First-principles data

PbZrO3 (Imma), Ga substituting for Pb, 1 in 8; r2SCAN+rVV10; theoretical largest Eg near the Fermi energy: 1.047 eV; theoretical gap between the highest occupied and lowest unoccupied levels: 1.008 eV
tetragonal magnesium boron nitride (Mg3BN3) (P4/mmm), mercury dopant on a boron site (HgB), 1 in 8; HISS (remark: doubtful); theoretical largest Eg near the Fermi energy: 2.201 eV; net spin magnetic moment per cell: 1 μB; largest on-site spin moment: 0.138 μB
monoclinic Rb2PdCl4F2 (C2/m), barium dopant on a rubidium site (BaRb), 1 in 8; HSE (remark: doubtful: a missing or small moment may come from starting with too little spin, or none); theoretical largest Eg near the Fermi energy: 2.188 eV; net spin magnetic moment per cell: 0.000 μB; largest on-site spin moment: 0.000 μB
CaGa2As2 (P63/mmc); HSE; theoretical largest Eg near the Fermi energy: 0.466 eV; theoretical gap between the highest occupied and lowest unoccupied levels: 0.466 eV